DFT results

At the HISS level, Ba1 Ga2 Se2 Te2 (Cccm) shows a calculated VBM–CBM gap of 2.2 eV.
Experimentally, Ir (Fm-3m) has a density of 22.42 g/cm³ (fcc, 293 K) and a = 3.82 Å (fcc). According to GGA-PBEsol, Ir has a ρ of 22.67 g cm⁻³, a mean nearest-neighbour distance of 2.710 angstrom, an a of 3.833 angstrom and an avg. NN distance at the Ir site (12 neighbors) of 2.710 angstrom.
According to r²SCAN, C1 Mo2 N3 Ta2 (P3m1) (-0.5% uniaxial strain along [0001]) has a calculated VBM–CBM gap of 0.0 eV.
At the r²SCAN level, C2 Os1 U2 (I4/mmm) shows a density of states within about 0.2 eV of the Fermi energy of 0.726 states/eV per atom and a highest spin magnetic moment among all atomic sites of 0.866 Bohr magnetons.
According to DD-r2SCANH, Na1 O5 P1 Zr1 (C2/c) (+2.4% biaxial strain in the (001) plane) has a calculated VBM–CBM gap of 7.4 eV.
According to HSE, P3 Rh4 Sr1 (P4/mmm) (remark: doubtful: it includes the strain energy of another functional's geometry) has a formation energy of -1.1 eV per atom.
At the PET-OMat-S (machine-learned potential) level, Br1 I2 Na3 (Imm2) (remark: without LO-TO splitting) shows a highest phonon wavenumber at q = 0 (without LO–TO splitting) of 162 cm-1.
According to PET-OMat-S (machine-learned potential), Ni1 O9 Sb2 Sr3 (P-3m1) has a c44 of 68.49 GPa, a Poisson's ratio (Voigt–Reuss–Hill average) of 0.264, a speed of sound (longitudinal, polycrystalline) of 6.231 km/s, a speed of sound (shear waves, polycrystal) of 3.528 km/s and a θ_D from the mean sound velocity of 494.5 K.
At the r²SCAN level, HfWTi3C5 (R3m) (at 2 GPa) shows a volume per atom of 11 Å³/atom.
At the rev-vdW-DF2 level, Pd1 Pt3 Te8 (R-3m) shows a density of states within about 0.4 eV of the Fermi energy of 0.410 states/eV per atom.
According to r²SCAN, Sr2Pt4Si3 (I-4m2) (-3% biaxial strain in the (100) plane, other dimensions held) has a 589 nm reflectivity of 45.60 %, a n at 589 nm of 2.502, a k at 589 nm of 2.476, a n at 193 nm of 1.581 and a k at 193 nm of 1.704.
According to WC, Bi2 Ca1 O6 (P-31m) has a lowest ω_opt(Γ) (< 0 if imaginary) of 65.04 cm-1.
At the r²SCAN level, Zr3Ti3C2N4 (Pmm2) shows a volume per atom of 11 Å³/atom.
According to GGA-PBEsol, ordered Ga0.8Al0.2P0.4As0.6 (Imm2) (remark: doubtful) has a mean electronic dielectric constant ε_∞ of 11.90 and an orientationally averaged refractive index in the long-wavelength limit of 3.449.
At the GGA-PBEsol level, Mg1 Mn1 Ru2 (R-3m) (+1.5% biaxial strain in the (0001) plane) shows a volume per atom of 14 Å³/atom.
According to LDA, In4NAs2Sb (P-4m2) (remark: doubtful: it includes the strain energy of another functional's geometry) has a formation energy of -0.1 eV per atom.
At the PET-MAD-S 1.6 (machine-learned potential) level, ordered Hf0.25Ti0.75C (Pmmm) shows a volume per atom of 12 Å³/atom.
At the GGA-PBEsol level, Co8 Ni1 Pd1 (P3m1) shows a formation energy of 0.0 eV per atom.
According to r²SCAN, Cd1 Hg3 Mg2 O6 (C2/m) has a bulk elastic modulus of 101 GPa.
According to TASK, As1 Br1 C1 (R3m) (-1.5% biaxial strain in the (0001) plane) has a harmonic average of the effective mass of holes over crystal directions of 1.573 m_e.
According to HSE12, BaMgAg2Al (I-4m2) has a density of states within about 0.2 eV of the Fermi energy of 0.380 states/eV per atom.
According to HSE, Pb3 S2 Te3 Zn2 (Imm2) has a calculated minimum vertical band gap of 1.054 eV.
At the B3PW91 level, Cu2 O4 Sc1 Y1 (P-3m1) shows a calculated minimum vertical band gap of 4.226 eV.
According to GGA-PBEsol, Ba2 Ga1 O6 W1 (Fm-3m) has a volume per atom of 13 Å³/atom.
According to GGA-PBEsol, Fe1 Ir4 Ni4 (I4/mmm) has a net magnetization of 0.4 μB per atom.
According to r²SCAN, Fe1 In1 Ru1 Ta1 (F-43m) (on the lattice of TaRuFeAl) has a Poisson's ratio (Voigt–Reuss–Hill average) of 0.301, a speed of sound (longitudinal, polycrystalline) of 6.342 km/s, a speed of sound (shear waves, polycrystal) of 3.382 km/s and a θ_D from the mean sound velocity of 470.6 K.
According to r²SCAN, K3Mg2F7 (I4/mmm) (-2% biaxial strain in the (001) plane) has a harmonic average of the effective mass of holes over crystal directions of 3.446 m_e, a strain-induced change in total energy of 5.938 meV per atom and an average of the two in-plane principal stresses (tension taken as positive) of -3.171 GPa.
At the HSE level, Hf3 N6 V1 Zr2 (P3m1) (+2% biaxial strain in the (0001) plane, other dimensions held) shows a density of states within about 0.4 eV of the Fermi energy of 0.295 states/eV per atom, a strain-induced change in total energy of 18.10 meV per atom and an average of the two in-plane principal stresses (tension taken as positive) of 12.37 GPa.
According to HSE, F9 Mn1 Ti2 (P-3m1) has a volume per atom of 15 Å³/atom.
At the r²SCAN level, Co4Ni (Immm) (-1.6% biaxial strain in the (100) plane) shows a net magnetization of 1.6 μB per atom.
Experimentally, Se1 Zn1 (cubic, F-43m) has an electron mass of 0.17 m_e. According to r²SCAN, Se1 Zn1 (R3m) has an average electron effective mass of 0.13 m_e.
At the PET-MAD-S 1.6 (machine-learned potential) level, TiZr2Cu (P4mm) shows a volume per atom of 19 Å³/atom.